Q: What does r²SCAN + SOC + Boltzmann transport with a constant mean free path give for BaPtSb (P-6m2) (r2SCAN structure) (remark: the same calculation in r2SCAN missed its lab check; without dispersion, so weakly bound layers or chains may lie too far apart; so anisotropic that a polycrystal's value can lie far from the mean)?
A: The 295 K ordinary Hall coeff. (low field, B along a, − for electrons, + for holes) is 7.21 ×10⁻¹⁰ m³/C, the 295 K low-field ordinary Hall coefficient (B along c, electrons negative, holes positive) is 5.35 ×10⁻¹⁰ m³/C and the ordinary Hall effect (OHE) coefficient averaged over orientations at 295 K (weak field, negative for electrons) is 6.59 ×10⁻¹⁰ m³/C.

Q: What does HSE06 + Boltzmann transport with a constant relaxation time give for Cu2ScSi2 (I4/mmm) (geometry optimized at the r²SCAN level) (remark: the same calculation in r2SCAN missed its lab check on Hall coefficients for a constant mean free path)?
A: The 295 K ordinary Hall coeff. (low field, B along a, − for electrons, + for holes) is 1.88 ×10⁻¹⁰ m³/C, the 295 K low-field ordinary Hall coefficient (B along c, electrons negative, holes positive) is 0.359 ×10⁻¹⁰ m³/C and the ordinary Hall effect (OHE) coefficient averaged over orientations at 295 K (weak field, negative for electrons) is 1.38 ×10⁻¹⁰ m³/C.